We ran r2SCAN+rVV10 on the band of the O-H stretch of hydrogen-bonded OH bonded to Si (one mode per cell) at the reacting site after the step O-MoCl3(OH)* + H2O → O-MoCl2(OH)2* + HCl (earlier: MoCl5 binds at O-H and loses Cl as HCl, then H2O replaces the grafted group's Cl with OH, releasing HCl) on SiO2(101) (α-cristobalite, 4.9 single silanols/nm²) (1.6 nm² cell) (remark: not checked against measurements; the product may have lower forms) and found that its per-cell infrared absorption intensity for light polarized normal to the surface is 170 km/mol.